Formula; System; Theory; Remark; Quadrupole coupling C_Q of ¹⁷O [MHz]; Field-gradient asymmetry η
amorphous InGaZnO₄; "O atom (bonded to 3 In and 1 Zn; 3.76 Å from the defect) at interstitial H (charge -1; as a hydroxyl; nearest metals Zn at 2.4 Å, Zn at 2.6 Å, In at 2.8 Å, In at 2.8 Å and In at 2.9 Å)"; r2SCAN; "such values missed their lab check; a learned potential made the glass; it may ionize in a larger cell; metals trap two of the electrons, and in HSE06 such forms are almost never as stable as charge +1"; 3.89; 0.72
amorphous indium gallium zinc oxide with an atomic ratio of In:Ga:Zn = 1:1:4; O atom (bonded to 1 In and 3 Zn at 1.89 to 2.38 Å), defect-free, melt-quenched sample 1; r2SCAN; "such values missed their lab check; a learned potential made the glass"; 2.51; 0.23